First-principles data

crystal, space group, case, functional, remark, net moment [μB per atom], experiment
Mn6CAs2, P-31m, 10 GPa, optB88-vdW, doubtful, 0.1, -
Mn2Hg2SeTe3, P3m1, -, HSE06 hybrid DFT, -, 1.2, -
Ba2MnGa2O6, R-3m, -, HSE06 hybrid DFT, -, 0.3, -
ZrV2Se6, P-31m, -, PBEsol+SOC, -, 0.2, -
Ti2TaMoSe8, Cm, -, r2SCAN+rVV10, -, 0.1, -
Sr2NiO3Br, P4/nmm, at the lattice parameters of Sr2NiO3Cl, HSE06 hybrid DFT, -, 0.1, -
Mn3Sn, Fm-3m, -, r2SCAN+rVV10, not the ground state, 2.7, -
HfVBr6, P-31m, up-up-down spin configuration, r2SCAN+D3(BJ), -, 0.1, -
Ti2FeCoNi2GaAl, Pmm2, -, MVS, -, 0.4, -
LiGaMn2O6, R3, "AFM, alternating (0001) planes", HSE06 hybrid DFT, -, 0.0, -
Fe4PtPd, F-43m, under uniaxial strain of -1% in the [001] direction, r2SCAN+rVV10, -, 2.0, -
VCo4Al3, P4/mmm, -, DFT (PBEsol), -, 0.3, -
CaReF6, R-3m, -, HSE06 hybrid DFT, -, 0.4, -
FePt4Pd, P4/mmm, up-up-down spin configuration, r2SCAN-L, -, 0.2, -
CoPb2, C2/m, -, r2SCAN meta-GGA, -, 0.5, -
Cu2MnHfS4, I-42m, "biaxially strained by +2% in the (010) plane, cell otherwise fixed", vdW-DF-C09, -, 0.0, -
AsNi2GaO6, R3, -, HSE06 hybrid DFT, -, 0.0, -
MnFe2CoNi, Fmm2, -1% uniaxial strain along [010], r2SCAN meta-GGA, -, 1.8, -
CaMnWO6, P312, -, PBEsol+SOC, -, 0.3, -
MnFe5GeGa, Amm2, +0.5% uniaxial strain along [010], r2SCAN meta-GGA, -, 1.8, -
L21 TaCo2Al, -, (001) in-plane biaxial strain of -1%, MVS, -, 0.5, "unstrained TaCo2Al (L2_1, Fm-3m): saturation moment per atom 0.375 μB"
Mn2Fe5Pt3, P2/m, at the lattice parameters of Mn2Fe5Ni3, optPBE-vdW, doubtful, 0.7, -
TiNi7, P-6m2, -, HSE06 hybrid DFT, -, 0.4, -
Fe2CoNi, P4/mmm, -, WC, -, 1.9, -
Ti2FeIrCo2Al2, P-4m2, -, PBEsol+SOC, -, 0.1, -
CaGdSeS, P4mm, -, r2SCAN+SOC, not the ground state, 1.8, -
CoNiCu, P3m1, at 4 GPa, rMS-RPBEl, -, 0.8, -
CeZnIn, P63/mmc, (11-20) in-plane biaxial strain of +2.25%, LDA (VWN), -, 0.2, -
HfTiVS6, P3m1, at the lattice parameters of HfTiVSe6, r2SCAN+D3(BJ), -, 0.1, -
CrOCl, -, "sheet, uniaxially strained in-plane by +0.5%, normal to a shortest lattice vector", PBEsol+U, -, 1.0, -
FeCoAl2, P4/mmm, -, r2SCAN-L, -, 0.1, -
CrHf2NbN4, C2/m, -, OFR2, -, 0.0, -